Simulation summary

LaYAl2O6 (R32) (-2% uniaxial strain along [0001]) was studied in GGA-PBE, where its strain averaged over the two transverse directions equals 0.371 %.
Si7Sn3 (I-4m2) (under uniaxial strain of +1.5% in the [001] direction) was studied in r²SCAN, where its strain averaged over the two transverse directions equals -0.415 %.
Ga4Al2P3As3 (P3m1) (+1% uniaxial strain along [11-20]) was studied in r²SCAN, where its strain averaged over the two transverse directions equals -0.222 %.
Within PBE+D3(BJ), Ga2SeS (P-6m2) (+1% uniaxial strain along [1-100]) is found to have a strain averaged over the two transverse directions of -0.226 %.
Within GGA-PBEsol, CdMg4O6Zn (P-3m1) (under uniaxial strain of +1% in the [11-20] direction) is found to have a strain averaged over the two transverse directions of -0.240 %.
Within PBE+D3(BJ), ZrMoS4 (P-6m2) (-1.6% uniaxial strain along [0001]) is found to have a strain averaged over the two transverse directions of 0.079 %.
Ca2IP (R-3m) (under uniaxial strain of +2.4% in the [11-20] direction) was studied in GGA-PBE, where its strain averaged over the two transverse directions equals -0.555 %.
PdAuSn2 (P-3m1) (+0.75% uniaxial strain along [0001]) was studied in GGA-PBE, where its strain averaged over the two transverse directions equals -0.248 %.
Within GGA-PBE, BiGa2P (R3m) (under uniaxial strain of -2% in the [0001] direction) is found to have a strain averaged over the two transverse directions of 0.480 %.
Within GGA-PBE, Al7In2Ni6 (R3) (under uniaxial strain of +2.4% in the [1-100] direction) is found to have a strain averaged over the two transverse directions of -0.554 %.
Within GGA-PBE, HINi (P6_3/mmc) (under uniaxial strain of -0.75% in the [0001] direction) is found to have a strain averaged over the two transverse directions of 0.100 %.
Within r²SCAN, HfZr2TiO8 (I-42m) (+1.5% uniaxial strain along [110]) is found to have a strain averaged over the two transverse directions of -0.764 %.
Within GGA-PBEsol, AlInN4Sc2 (R-3m) (under uniaxial strain of +2% in the [0001] direction) is found to have a strain averaged over the two transverse directions of -0.354 %.
N2TaV (P3m1) (under uniaxial strain of -2% in the [0001] direction) was studied in r²SCAN, where its strain averaged over the two transverse directions equals 0.455 %.
Within GGA-PBEsol, Ga4Al4P7As (P3m1) (+1% uniaxial strain along [0001]) is found to have a strain averaged over the two transverse directions of -0.186 %.
Within GGA-PBE, Cd3MgS6Zn2 (P3m1) (under uniaxial strain of +1.5% in the [1-100] direction) is found to have a strain averaged over the two transverse directions of -0.488 %.
AgAlLi5Sn (R3m) (under uniaxial strain of -1.6% in the [0001] direction) was studied in GGA-PBEsol, where its strain averaged over the two transverse directions equals 0.167 %.
C3GeSi4 (P6_3mc) (under uniaxial strain of -3% in the [0001] direction) was studied in GGA-PBEsol, where its strain averaged over the two transverse directions equals 0.414 %.
CaO2Sr (R-3m) (under uniaxial strain of +1.2% in the [0001] direction) was studied in GGA-PBE, where its strain averaged over the two transverse directions equals -0.262 %.
Within GGA-PBEsol, α-quartz SiO2 (P3121) (-2% uniaxial strain along [0001]) is found to have a strain averaged over the two transverse directions of 0.286 %.
Within GGA-PBE, anatase TiO2 (I41/amd) (+1% uniaxial strain along [110]) is found to have a strain averaged over the two transverse directions of -0.415 %.
Within GGA-PBE, Ti3HfCP3 (R3m) (-3% uniaxial strain along [0001]) is found to have a strain averaged over the two transverse directions of 1.002 %.
Within r²SCAN, OTe2Y2 (P-6m2) (under uniaxial strain of +2% in the [0001] direction) is found to have a strain averaged over the two transverse directions of -0.225 %.
Within GGA-PBE, Ag3Mn2Pd3 (I4mm) (under uniaxial strain of -0.75% in the [001] direction) is found to have a strain averaged over the two transverse directions of 0.293 %.